Compound & Space group & System & Theory & DOS within ~0.2 eV of E$_{F}$ [states/eV per atom] \\
\hline
Cu$_{2}$Au$_{3}$ & C2/m, No. 12 & (001) slab, t$_{film}$ = 13.4 Å & vdW-DF-cx & 0.311 \\